Calculated properties

When an isolated pair of neutral Cr and Ir atoms (lowest electronic state found, head-on collision, by centre-of-mass energy) is calculated with scalar-relativistic CCSD(T) (remark: not checked against measurements), the turning-point distance for a collision energy of 300 eV is 0.850 Å, the turning-point distance for a collision energy of 1000 eV is 0.640 Å and the turning-point distance for a collision energy of 3000 eV is 0.4608 Å.
When rutile-type RhO2 is calculated with rev-vdW-DF2 (remark: not checked against measurements; open d shells are described poorly without a U), the harmonic-phonon reaction enthalpy for formation from solid Rh and O2 gas (298 K, 1 bar) is -0.925 eV/atom.
When an O atom (bonded to H and C, and to Cu of the surface) of intact adsorbed ethylene glycol on adsorbate-free Cu (111) facet (θ = 1.14 nm⁻²) is calculated with RPBE ΔSCF on r2SCAN+rVV10 geometries (remark: not checked against measurements), the core-level O 1s binding-energy shift (relative to O bonded to H and C in gaseous glycol, 1.42 Å from its heavy neighbour, after adding the adsorbate-free surface's work function) is -1.12 eV.
When an In atom (bonded to 6 O at 2.10 to 2.21 Å) in amorphous InGaZnO_x (In/Ga/Zn molar ratio 1/2/1) (quenched structure 2, no defects) is calculated with r²SCAN (remark: such values missed their lab check, which had only other elements; a learned potential made the glass; the sign means little, as η is near 1), the C_Q (e²qQ/h) of ¹¹⁵In is -82 MHz and the EFG asymmetry parameter η is 1.